reaction MoBr4* → MoBr3* + Br* on β-Mo2N(001) by non-spin-polarized r2SCAN+rVV10//rev-vdW-DF2 in VASP (remark: the same calculation in rev-vdW-DF2 missed its lab check; these minima needn't be the lowest) => forward E$_b$ with the local minimum just ahead of the TS on the path as initial state 0.056 eV, activation energy for the back reaction from the local minimum just after the saddle point 0.342 eV
the reactant complex of the gas-phase ligand exchange Nb(CH3)3Cl2 + Zn(C2H5)2 → Nb(C2H5)(CH3)2Cl2 + Zn(C2H5)(CH3), singlet by ωB97X-D3(BJ) => relative entropy at 298 K and 1 bar (vs. separated reactants) -172.2 J/(mol K), q$_{Hirshfeld}$ (first reactant fragment) 0.08 e
amorphous mixed oxide of indium, gallium and zinc in the atomic proportions 3:2:1, Ga atom (bonded to 5 O; 2.69 Å from the defect) at interstitial H (charge +1; as a hydroxyl; nearest metals Ga at 2.4 Å, In at 2.6 Å, Ga at 2.7 Å, Ga at 2.7 Å and In at 3.2 Å) by LAK on r2SCAN geometries (remark: such values missed their lab check; a learned potential made the glass) => ⁷¹Ga quadrupolar coupling constant C_Q 16.7 MHz
O diffusion along the coincidence interface of Ir(111) with TiN(001), matched at 16:11 surface cells, rotated by 4.3°, TiN strained by 3.6% and 0.3% by RPBE (remark: the same calculation in r2SCAN missed its lab check; an idealized interface) => diffusion activation energy along [$\bar{1}$01], including any defect formation 1.63 eV, diffusion activation energy along [1$\bar{2}$1], including any defect formation 1.63 eV, activation energy difference relative to bulk diffusion, along the easiest direction -1.00 eV, segregation-corrected activation energy difference, Q$_{gb}$ + E$_{seg}$ − Q$_{bulk}$ (easiest direction) -3.44 eV
HfSiO4 (I41/amd), W on Hf's site, with the pure elements as reservoirs by DFT-HSE06 (remark: a hybrid suits this metal reservoir poorly; not checked against measurements) => defect formation energy of the -4 charge state for E$_F$ at the valence band edge 32.56 eV
F-terminated α-Al$_2$O$_3$(0001) (10.2 F/nm²), reaction Al(NMe3)2* + 3 F* → Al vacancy + AlF3(NMe3)2(g) at a top Al atom (originally bonded to 3 F and 3 O), in a rebuilt form of the surface, 1.37 nm² cell by rev-vdW-DF2//r2SCAN+rVV10 (remark: not checked against measurements; a state may be metastable; the surface has many rebuilt forms, and lower ones may exist) => energy to desorb the etch product 3.21 eV
slab model of the orthorhombic Pbcn ZrO$_2$ (111) surface (free-standing, 5 cation layers), indexed on a 5.0 × 5.6 × 5.2 Å cell, with 1 HF taken up on each face per 48 Å² cell by one-shot HSE06 on r2SCAN+rVV10 orbitals and geometries (remark: not checked against measurements; the Pbcn crystal isn't quite a minimum; the bare film is only metastable; it may have no barrier to the lower form; only metastable) => mean HF uptake energy per molecule, relative to the adsorbate-free film (negative if downhill) -1.969 eV
bare In0.5Ga0.5As(110), C atom (bonded to 3 H and Si; one of 3 alike) of intact adsorbed SiMe3(NMe2), coverage 0.69 per nm² by r2SCAN ΔSCF on r2SCAN+rVV10 geometries (remark: its lab check passed, but had no case like this; the alloy is an ordered stand-in) => E$_B$(C 1s) (adsorbate-free surface E$_{vac}$ = 0, calibrated to one experimental line) 289.46 eV
MoSi$_2$ (I4/mmm), neutral Si vacancy (VSi), removed Si referred to the pure element by r2SCAN+rVV10 on rescaled r2SCAN geometries (remark: not checked against measurements; vacancy energies converge slowly with the cell's size in this crystal) => formation enthalpy 2.50 eV
HCOOH* dissociation to COOH* + H* on CH$_2$CHCH$_2$/Rh(211) with 2.8 CH$_2$CHCH$_2$ species/nm², 1.07 nm² cell by RPBE//rev-vdW-DF2 (remark: the layer rearranges into a higher form than its reference, and a lower one may exist; the reactant is unbound in this method, so this means little) => E$_a$ from the adsorbed reactant 0.43 eV
antiferrodistortive SrTiO$_3$, Ag on the Ti site (AgTi), charge 0, spin 1/2, about C1 symmetry, nucleus: O with 1 Ag at 1.97 Å, 1 Ti at 2.02 Å and 3 Sr at 2.59 to 2.83 Å, 1.97 Å from the atom with the most spin by DFT-HSE06 (remark: this charge is never the stable one; some of the distortion may be the host's own) => l = 1 component of the spin population in the atom's PAW sphere 0.034 electrons
CoCl$_2$(10$\bar{1}$4) plus one CoCl$_2$ unit, reaction Co* + 2 Cl* + 2 C2H6(g) → Co(C2H5)2(g) + 2 HCl(g) at the added Co atom (originally bonded to 4 Cl), 1.49 nm² cell by rev-vdW-DF2//r2SCAN+rVV10 (remark: r2SCAN+rVV10 missed its lab check on which materials etch; another spin state is close in energy; its electronic state is in doubt) => total reaction energy per atom removed 4.48 eV